amorphous Si2N2O surface with NH2, OH and NH densities of 1.7, 3.4 and 3.4 nm⁻², respectively, In atom (bonded to 3 C, and to O of the surface) of intact adsorbed InMe3, adsorption density 0.85 nm⁻² by r²SCAN+rVV10 (remark: one small patch, and a learned potential made the glass; the surface is metastable, as it has a lower form) → shortest bond length In-C 2.17 Å, longest bond length In-C 2.19 Å, bond length In-O (to the surface) 2.37 Å, height above the adsorbate-free surface's top heavy atom 1.1 Å
ditungsten carbide in P-31m, no. 162, N hopping between interstitial positions, N replacing C at rest, the C atom expelled, fastest in-plane direction of (001), under 1 bar of N2 gas, ideal dilute solution, no compound phase by RPBE + harmonic transition-state theory on rescaled r²SCAN geometries and vibrations (remark: not checked against measurements; the lowest interstitial has a host atom off its site, which may take a high barrier to reach; in the undisturbed crystal it would dissolve less, bind to vacancies more strongly and perhaps move faster; one saddle of the network is mostly a move of host atoms, with an assumed prefactor; reaching this path from the most stable site may cost more) → log10 of the permeability in atoms/(m s) (100 °C) -15.4, log10 of the permeability in atoms/(m s) (400 °C) -0.8, log10 of the permeability in atoms/(m s) (800 °C) 5.9
scission of the Sn-O bond of Sn(CH3)2(OH)-OSn(OH)2CH3 by OH⁻ in aqueous medium, with Sn(CH3)2(OH)-OSn(OH)2CH3 a cluster model of a tin-oxo resist, hydrolysis reaction, 3 additional explicit waters, etchant concentration 1 mol/L by ωB97M-V/SMD//B3LYP-D4 (remark: this method missed its lab check; rough, as its top isn't a saddle; the metal has fewer neighbors than in many solids, so may react far more easily than its film; the metal may hold too few waters; ωB97M-V's barriers on metals are below measured ones; forms with a further bridge, which can be much lower, were left out) → Gibbs energy barrier at 25 °C (largest rise from the reactants or any minimum reached first) 16.0 kJ/mol, log10 of the Eyring rate per bond in s⁻¹ (25 °C, 1 mol/L of etchant) 10.0
α-cristobalite SiO2(101) with 4.9 single silanols per nm², band of the bend of OH bonded to Si (mixed with the Si-O stretch of OH bonded to Si; bend of OH bonded to B; the highest in wavenumber of 3 such; 2 modes per cell) at the reacting site before the step B-O-H* + HfCl4 → B-O-HfCl3* + HCl (earlier: BCl3 binds at O-H and loses Cl as HCl, then H2O replaces the grafted group's Cl with OH, releasing HCl (twice)), 1.6 nm² cell by rev-vdW-DF2 (remark: not checked against measurements) → infrared intensity (per cell, field normal to the surface) 42 km/mol
interstitially incorporated Mo in amorphous Ta3N5, charge state 0, averaged over the lowest-energy site in each cell by DD-PBE0 on r²SCAN geometries (remark: not checked against measurements; a learned potential made the glass; charge or spin leaves the guest in some cells) → solution energy (against a free Mo atom) -6.29 eV
clean anatase-TiO2(101) slab, surface Ti atom (bonded to 5 O, and to Cl of the adsorbate; 0.8 Å below the adsorbate-free surface's top heavy atom; one of 2 alike) beside reacted SiCl4 (split into Cl3Si (on O and Ti) and Cl (on Ti)), adsorption density 0.86 nm⁻² by HSE06 ΔSCF on r²SCAN+rVV10 geometries (remark: its lab check passed, but had no case like this; other products may be lower; less sure for a transition metal in a compound) → core-level Ti 2p3/2 binding-energy shift (relative to the substrate's own line) -0.23 eV
In-Ga-O in the amorphous phase (In:Ga at. ratio 1:5), O atom (bonded to 1 In and 3 Ga at 1.86 to 2.60 Å), quenched, defect-free, sample ID 3 by r²SCAN (remark: such values missed their lab check; a learned potential made the glass; the sign means little, as η is near 1) → quadrupole coupling C_Q of ¹⁷O 3.42 MHz, field-gradient asymmetry η 0.91
gaseous CHBrI, name: bromoiodomethyl radical by binary-encounter-Bethe (BEB) theory on Hartree-Fock orbitals with an ωB97M-V threshold (remark: this method missed its lab check) → peak total electron-impact ionization cross section 11.3 Å²
o-ZrO2 (Pca2₁, polar) with 3.12% of O sites vacant and uncompensated, (001) film, 0% biaxial strain, Zr32O62 supercell, uniform switching with polar and spacer layers exchanging roles by r²SCAN+rVV10 → volume per cation site (at the transition state) 33.95 Å³, theoretical band gap (at the transition state) 1.35 eV
the reaction CH3CH2CH* → CH3CH2C* + H* on Si-terminated HfSi(210) (axes b < c < a) by RPBE//rev-vdW-DF2 (remark: not checked against measurements) → reaction energy (each species adsorbed separately) 0.45 eV
Ga-Zn-O in the amorphous phase (Ga:Zn at. ratio 5:1), O atom (bonded to 2 Ga and 1 Zn; 3.94 Å from the defect) at interstitial H (charge +1; as a hydroxyl; nearest metals Ga at 2.4 Å, Ga at 2.4 Å, Ga at 2.6 Å, Zn at 2.7 Å and Zn at 3.1 Å) by LAK on r²SCAN geometries (remark: such values missed their lab check; a learned potential made the glass; the sign means little, as η is near 1) → quadrupole coupling C_Q of ¹⁷O -3.59 MHz
ScF3(100) at its fivefold site, ligand transfer F* + Sn(acac)2 → acac* + SnF(acac), which hands acac to a top Sc atom (originally bonded to 5 F), lateral cell area of 1.62 nm² by rev-vdW-DF2//r²SCAN+rVV10 (remark: r2SCAN+rVV10 missed its lab check on barriers; a higher saddle may lie on the way; a lower path may exist; the product has a lower form; the saddle covers only a later part of the step) → overall barrier (largest rise from any state to a later one, desorption included) 1.84 eV
Hf impurity at the Σ7 (21-30)[0001] symmetric tilt grain boundary in hexagonal close-packed Ru, area per solute atom of 0.61 nm² by GGA-PBEsol (remark: only its sign in r2SCAN was checked against measurements; the host has moments that may be an artifact) → Rice-Wang change in the work of separation per solute atom (negative if embrittling) (solute left where the cleavage finds it) 0.46 eV
(-111) surface of monoclinic HfO2, hydroxylated with 2.3 terminal and 2.3 bridging OH groups per nm², after exchange of OH for Cl at 3.1 per nm², recoil ejection of HfCl from the surface, E_kick = 24.47 eV away from the surface along its normal, on HfCl as a whole incl. bridging ligands, single run, 6 Hf-O, 1 Hf-Cl and 1 Cl-Hf anchoring bonds, Hf 2.51 Å below the topmost atom, 1.31 nm² cell, 0 K, fragment tracked as kicked atoms with attached ligands, dissociated ones removed by r²SCAN molecular dynamics → kinetic energy of the departing fragment along the normal (at 11.8 fs) 22.44 eV, kinetic energy of the departing fragment along the normal (at 22.3 fs) 19.86 eV, kinetic energy of the departing fragment along the normal (at 35.8 fs) 16.93 eV, kinetic energy of the departing fragment along the normal (at 47.8 fs) 14.68 eV, kinetic energy of the departing fragment along the normal (at 62.8 fs) 12.54 eV, kinetic energy of the departing fragment along the normal (at 77.8 fs) 10.66 eV
an extra B atom in amorphous Ti35Si22N43, mean over cells, without zero-point energy by RPBE on rescaled r²SCAN geometries (remark: not checked against measurements; a most stable site has a host atom moved to another place, and a lower one may have been missed; a learned potential made the glass) → solution energy at the most stable site (per atom, from α-rhombohedral B) -0.12 eV
4H-polytype SiC(0001) carrying one H on every surface Si atom, reaction Si-H* + ZnEt2 → Si-ZnEt* + C2H6 (ligand exchange on a hydrogen-ended surface), periodic cell with a 0.98 nm² cross section by transition-state theory on HSE06-D3(BJ)//r²SCAN+rVV10 with a ωB97M-V cluster correction (remark: not checked against measurements; on the hexagonally stacked one of this polytype's two terraces) → log10 of the rate of crossing the barrier in s⁻¹ (from the gas at 1 Torr, per free site, 100 °C) -19.0, log10 of the rate of crossing the barrier in s⁻¹ (from the gas at 1 Torr, per free site, 200 °C) -14.7, log10 of the rate of crossing the barrier in s⁻¹ (from the gas at 1 Torr, per free site, 300 °C) -11.8, log10 of the rate of crossing the barrier in s⁻¹ (from the gas at 1 Torr, per free site, 400 °C) -9.8, log10 of the rate constant of crossing the barrier in s⁻¹ (from the adsorbed state, 100 °C) -13.7, log10 of the rate constant of crossing the barrier in s⁻¹ (from the adsorbed state, 200 °C) -8.1
H2 adsorbed on the Si-terminated TaSi2(10-12) surface pre-covered by 9.2 Cl nm⁻², simulation cell of 1.53 nm² in the surface plane by rev-vdW-DF2 (remark: the surface itself rearranges; the layer rearranges into a lower form than its reference; may include a further rebuilding of the surface; the layer is metastable) → net Bader charge on the adsorbate 0.00 e, work function change on adsorption 0.00 eV, highest harmonic wavenumber of the adsorbate 4281 cm-1
bare Pt(111), ordered monolayer of the alcohol C12H26O (R-OH → RO* + ½ H2, R = dodecyl), 5 molecules per nm², 1 per cell by BEEF-vdW on rev-vdW-DF2 geometries (remark: not checked against measurements) → reaction energy per molecule (from the uncoated surface and the gas, negative if favourable) 0.10 eV, work function of the uncoated surface 5.92 eV
single H atom on free-standing 1L h-BN with a four-atom vacancy of one N plus its three first neighbours by r²SCAN+rVV10 (remark: not checked against measurements; roughly relaxed, and needn't be a minimum or a saddle) → energy relative to the free atom (held at the neck of the widest channel) 0.35 eV
*WCl3 → *WCl2 + *Cl over W(110) by harmonic transition-state theory on r²SCAN+rVV10//rev-vdW-DF2 (remark: the same calculation in rev-vdW-DF2 missed its lab check on barriers; the saddle is mainly another motion than the bond's breaking) → log10 of the forward rate constant in s⁻¹ (200 °C) 8.3, log10 of the forward rate constant in s⁻¹ (300 °C) 9.1, log10 of the backward rate constant in s⁻¹ (300 °C, per site at unit coverages) 0.5
Hf-site-substituted SrHfO3 in the perovskite structure (1 C per 8 f.u.), sp. gr. P1, zero external stress by DD-PBE0 on r²SCAN+rVV10 geometries (remark: not checked against measurements) → theoretical band gap 6.58 eV
WS2, recoiling S atom, 2H polytype, bonded to 3 W, 150-atom cell at 0 K, at r2SCAN+rVV10's lattice, kicked along [0.8 -1 0.2 -0.14], 60° from pointing at a bonded neighbour, on a line that passes 1.4 Å from the S atom 2.8 Å ahead by r²SCAN molecular dynamics → greatest kinetic energy of any other atom (after a recoil of 6.91 eV) 1.0 eV, greatest kinetic energy of any other atom (after a recoil of 9.95 eV) 0.9 eV, greatest kinetic energy of any other atom (after a recoil of 11.9 eV) 1.2 eV, greatest kinetic energy of any other atom (after a recoil of 13.1 eV) 1.0 eV, greatest kinetic energy of any other atom (after a recoil of 14.3 eV) 1.2 eV
amorphous In-Ga-Zn oxide (In:Ga:Zn = 1:3:6), O atom (neighbours Ga at 1.81 Å (which has 4 O), Zn at 1.96 Å (5 O), In at 2.11 Å (6 O)), defect-free, quenched sample 6, 1 eV broadening, energy scale calibrated to ZnO's measured peak by r²SCAN with a full core hole (remark: such values missed their lab check; a learned potential made the glass) → onset of the O K-edge absorption (where the cross-section reaches 0.25 Mb) 532.20 eV, centroid of the O K-edge absorption (over 528 to 548 eV) 538.40 eV, peak energy of the O K-edge absorption (1st of 2 peaks) 535.2 eV, peak energy of the O K-edge absorption (2nd of 2 peaks) 539.6 eV
reaction RhCp(CO)2* → RhCp(CO)* + CO* on Rh(211) by harmonic transition-state theory on optB88-vdW//rev-vdW-DF2 (remark: the same calculation in rev-vdW-DF2 missed its lab check on barriers; a bond is so stretched that an adsorbate may be little more than its pieces; the path may not begin at the reactant's pose; it probably has a faster way to split) → log10 of the forward rate constant in s⁻¹ (200 °C) 11.3, log10 of the forward rate constant in s⁻¹ (300 °C) 11.6, log10 of the forward rate constant in s⁻¹ (400 °C) 11.8